DFT results

Within PBE0-D3(BJ) on r2SCAN+rVV10 geometries, the reaction Hf-O + H2S → Hf-SH + H-O of one molecule with one Hf-O bond in glassy HfO2 (breaking one 2.08 Å bond picked so that both TS and product lie low in energy, where the target Hf has 6 bonds to O and the outgoing O has 3 to Hf, the breaking one meeting the others at 106° and 147°) (remark: not checked against measurements; a learned potential made the glass; other bonds change too; the search is unsure in glasses with a metal) is found to have a ΔE(free molecule + empty glass → pre-reaction complex) of 0.16 eV.

The reaction Si-O + NH3 → Si-NH2 + H-O of one molecule with one Si-O bond in glassy Y2Si2O7 (local geometry of one site picked for a low-energy final state: 1.65 Å bond from the attacked Si (4 O ligands) to the leaving O (bound to 1 Si and 2 Y, angles to the bond 92° and 122°)) was studied in r2SCAN on r2SCAN+rVV10 geometries (remark: not checked against measurements; a learned potential made the glass; other bonds change too; the search is unsure in glasses with a metal), where its ΔE(free molecule + empty glass → pre-reaction complex) equals 1.50 eV.

The reaction Si-O + H2 → Si-H + H-O of one molecule with one Si-O bond in bond-switch-generated a-SiO2 of normal density (a single typical 1.61 Å bond between the attacked Si (bound to 4 O) and the leaving O (bound to 2 Si, bond angle 146°)) was studied in rev-vdW-DF2 on r2SCAN+rVV10 geometries (remark: not checked against measurements; the glass is a bond-switching model), where its ΔE(free molecule + empty glass → pre-reaction complex) equals 0.13 eV.

Within PBE0-D3(BJ) on r2SCAN+rVV10 geometries, the reaction Si-O + HCl → Si-Cl + H-O of one molecule with one Si-O bond in glassy Al2SiO5 (a single typical 1.63 Å bond between the attacked Si (bound to 4 O) and the leaving O (bound to 2 Si, bond angle 137°)) (remark: not checked against measurements; a learned potential made the glass; other bonds change too; the search is unsure in glasses with a metal; includes a lasting rearrangement of the glass) is found to have a ΔE(free molecule + empty glass → pre-reaction complex) of 0.29 eV.

Within rev-vdW-DF2 on r2SCAN+rVV10 geometries, the reaction Si-O + NH3 → Si-NH2 + H-O of one molecule with one Si-O bond in amorphous Zn2SiO4 (at one 1.61 Å bond picked as typical, with the attacked Si bonded to 4 O, and the leaving O to 1 Si and 2 Zn at angles of 108° and 143° to the bond) (remark: not checked against measurements; a learned potential made the glass; other bonds change too; the search is unsure in glasses with a metal) is found to have a ΔE(free molecule + empty glass → pre-reaction complex) of 0.35 eV.

The reaction Si-O + NH3 → Si-NH2 + H-O of one molecule with one Si-O bond in glassy La2Si2O7 (for one 1.63 Å Si–O bond chosen for a low-energy transition state, attacked Si bonded to 4 O, leaving O bonded to 1 Si and 2 La at 100° and 130° to that bond) was studied in r2SCAN on r2SCAN+rVV10 geometries (remark: not checked against measurements; a learned potential made the glass; other bonds change too; the search is unsure in glasses with a metal; includes a lasting rearrangement of the glass), where its ΔE(free molecule + empty glass → pre-reaction complex) equals -0.20 eV.

The reaction Se-Se + H2S → Se-SH + H-Se of one molecule with one Se-Se bond in glassy GeSe2 (at one 2.34 Å bond picked for a low transition state and for a low product, with the attacked Se bonded to 1 Se and 1 Ge, and the leaving Se to 1 Se and 1 Ge at an angle of 101° to the bond) was studied in PBE0-D3(BJ) on r2SCAN+rVV10 geometries (remark: not checked against measurements; a learned potential made the glass; counted from a lower form of the glass), where its ΔE(free molecule + empty glass → pre-reaction complex) equals -0.58 eV.

The reaction Zn-O + NH3 → Zn-NH2 + H-O of one molecule with one Zn-O bond in glassy ZnSnO3 (at a representative 1.91 Å Zn–O bond, with the attacked Zn coordinated by 4 O, and the leaving O by 2 Zn and 1 Sn at 103° and 117° to that bond) was studied in PBE0-D3(BJ) on r2SCAN+rVV10 geometries (remark: not checked against measurements; a learned potential made the glass; other bonds change too; the search is unsure in glasses with a metal; includes a lasting rearrangement of the glass), where its ΔE(free molecule + empty glass → pre-reaction complex) equals 1.23 eV.

The reaction Ca-O + H2 → Ca-H + H-O of one molecule with one Ca-O bond in glassy CaMgSi2O6 (calcium–oxygen bond of 2.33 Å taken as representative, attacked calcium with 8 O neighbours, leaving oxygen bonded to 1 Si, 1 Mg and 2 Ca at 84°, 91° and 140° to the bond) was studied in rev-vdW-DF2 on r2SCAN+rVV10 geometries (remark: not checked against measurements; a learned potential made the glass; the search is unsure in glasses with a metal), where its ΔE(free molecule + empty glass → pre-reaction complex) equals 0.60 eV.

The reaction Si-C + CH3OH → Si-OCH3 + H-C of one molecule with one Si-C bond in amorphous SiC:H with a hydrogen content of 42 at.% (simulation cell Si40C44H60) (for cleavage of one typical Si–C bond of length 1.89 Å, Si center bound to 4 C, departing C bound to 2 H and 2 Si, angles at C of 105°, 107° and 115° to the bond) was studied in r2SCAN on r2SCAN+rVV10 geometries (remark: not checked against measurements; the glass is a bond-switching model), where its ΔE(free molecule + empty glass → pre-reaction complex) equals 0.49 eV.